Formula & System & Theory & Remark & Coverage-induced shift of the transition-state energy from its clean-surface value, both relative to the gas phase [eV] \\
\hline
reaction Rh(MeCp)* → Rh(cyclo[C(CH2)CHCHCHCH])* + H* on Rh(211) precovered with 5.6 O per nm² & slab cell with a surface area of 1.07 nm² & rev-vdW-DF2 & this method missed its lab check on clean surfaces' barriers; the search may have missed a lower arrangement of the layer; it binds differently on the clean surface & 0.87 \\
CH$_{3}$OH* → CH$_{2}$OH* + H* on Ru(0001) with 3.1 nm⁻² of preadsorbed N,N'-dimethylacetamidinate & 1.59 nm² cell, Me-amd: N,N'-dimethylacetamidinate & optB88-vdW//rev-vdW-DF2 & the same calculation in rev-vdW-DF2 missed its lab check on clean surfaces' barriers; it binds differently on the clean surface; the clean surface's cell may differ in width & 0.55 \\
reaction MoCp2Cl2* + Si* → MoCp2Cl* + SiCl* on Mo(110) precovered with 11.4 Si per nm² & slab cell with a surface area of 1.75 nm² & RPBE//rev-vdW-DF2 & the clean surface was searched harder than the layer; it binds differently on the clean surface; the clean surface's cell may differ in width & 0.92 \\